Simulation summary

compound & space group & system & method & remark & result \\
\hline
ferroelectric orthorhombic HfO2 & - & complex of Hf-site Si and a missing O atom, charge -1, spin 1/2, on the O site with 3 Hf at a mean 2.10 Å, about C1 symmetry, nucleus: O with 1 Si at 1.75 Å and 2 Hf at 2.08 to 2.24 Å, 1.75 Å from the atom with the most spin & HSE06 hybrid DFT & the electron may be partly the host's own; the sign means little, as η is near 1 & C_Q(¹⁷O) -2.94 MHz; quadrupole asymmetry parameter 0.97 \\
a-InZnO (In:Zn = 5:1) & - & In atom (bonded to 5 O; to 6 O without the defect; 2.07 Å from the defect) at an O vacancy (charge 0; the missing O was bonded to 3 In; nearest metals In at 1.7 Å, In at 1.8 Å, In at 2.1 Å, In at 3.5 Å and In at 3.8 Å) & HSE06 on r²SCAN geometries & such values missed their lab check, which had only other elements; a learned potential made the glass; it may ionize in a larger cell & C_Q(¹¹⁵In) 213 MHz \\
a-GaZnO (Ga:Zn = 5:1) & - & O atom (bonded to 3 Ga at 1.80 to 2.13 Å), pristine, quenched model 8 & r2SCAN meta-GGA & such values missed their lab check; a learned potential made the glass & ¹⁷O NMR quadrupolar coupling parameter C_Q 5.39 MHz; η (EFG) 0.71 \\
TaSi2 & P6222 & Ir migration by the vacancy mechanism, on Si's site, paired with a vacancy of Si & PBEsol on r²SCAN geometries & not checked against measurements; activation energies built on it missed their lab check & migration energy along [001] 0.97 eV; upper bound on the migration barrier for three-dimensional diffusion 1.19 eV; energy of the highest solute–vacancy exchange transition state above the lowest-energy solute–vacancy pair 0.97 eV \\
4H-SiC & P6_3mc, #186 & Si-site vanadium, 4H polytype, charge -1, spin 1, on the quasi-cubic site of Si, about C3v symmetry, nucleus: Si with 4 C at 1.85 to 1.91 Å, 3.14 Å from the atom with the most spin, mean of 3 alike & r²SCAN on HSE06 geometries & - & Voronoi atomic spin population ρ 0.010 electrons \\
hydroxylated bixbyite In2O3(111) surface with 3.4 bridging OH/nm² & - & band of the symmetric Mo-O stretch of O bonded to In and Mo (one mode per cell) at the reacting site after the step O-H* + MoO2Cl2 → O-MoO2Cl* + HCl, 1.8 nm² per periodic cell & r²SCAN+rVV10 & not checked against measurements; the product may have lower forms & integrated IR absorption intensity per cell, polarised along the surface normal 90 km/mol \\
β-Ga2O3 & C2/m, #12 & Ga-site Sr, Ga site, CN = 6 (O), d_avg = 2.00 Å, M = 1 μB (q = 0), 0 μB (q = -1) & DD-r²SCAN & the same atoms are lower as another defect; such values missed their lab check & vertical emission energy for radiative electron capture at charge state 0 2.51 eV; vertical electron photoionization energy of the defect in charge state -1 5.09 eV \\
InP (space group F-43m) doped with 6.1×10²⁰ cm⁻³ Al occupying 3.12% of the In sublattice & - & periodic dopant array, charge state q = 0, cell fixed to the undoped r2SCAN+rVV10 lattice, no SOC & TASK on r²SCAN geometries & the same calculation in HSE06 missed its lab check & computed bandgap shift upon doping, measured between the host-like band edges 0.039 eV \\